First-principles data

Hf3Si2 (P4/mbm) by DFT (r2SCAN) → enthalpy of formation -0.84 eV/atom
(1 3 0) Zr3CdO surface (Cmcm) by DFT (r2SCAN) → work function φ 3.70 eV
CsBa4SrTa3Nb3O18 (Pmm2) by r2SCAN, from the optical spectrum → Drude plasma frequency 4.02 eV
LiMgAu2Sn2 (P-4m2) by DFT (PBEsol) → crystallographic density Dx 8.53 g/cm³, density of states at the Fermi level 0.40 per eV per atom
Th3P4-type Ti3N4 (I-43d), (321) surface by DFT (r2SCAN) → surface energy 1.57 J/m2
AgPdO2 (Pmmm) by SCAN → crystallographic density Dx 7.55 g/cm³, density of states at the Fermi level 0.37 per eV per atom
(0 2 1) Sn2TeS surface (Pmn21) by DFT (r2SCAN) → surface energy 0.19 J/m2
NbAl5 (P-62c) by DFT (r2SCAN) → shear modulus G 47 GPa, elastic modulus 124 GPa
ZnGa4Se5 (P-3m1) by HSE06+D3 → mean atomic volume 23.5 Å^3/atom
GeC3Cl (R32) by DFT (r2SCAN) → mean atomic volume 18.3 Å^3/atom
Li2CaO (P4/nmm) by DFT (r2SCAN) → enthalpy of formation -1.59 eV/atom
alpha-MnSe (Fm-3m) by DFT (r2SCAN) → shear modulus G 41 GPa, elastic modulus 103 GPa